Simulation summary

Compound	Theory	Remark	Result
GST124(0001) on barium hexafluorotitanate (11-20)	r²SCAN+rVV10	-	work of interfacial separation 0.193 J m-2; d_min (film–substrate) 3.13 Å; interfacial dipole -0.157 eV
Cu6Sn5(001) on PrMg(100)	r²SCAN+rVV10	-	work of interfacial separation 2.51 J m-2; d_min (film–substrate) 2.65 Å; ΔΦ (Cu6Sn5 relative to PrMg) 1.92 eV
NiMnSb(110) on zinc orthostannate (010) [spinel (110)]	r²SCAN+rVV10	this method failed a lab check: work of separation	work of interfacial separation 2.22 J m-2
cesium chloride (110) on ThNiSn(110)	r²SCAN+rVV10	-	work of interfacial separation 0.512 J m-2; d_min (film–substrate) 2.53 Å; interfacial dipole -2.50 eV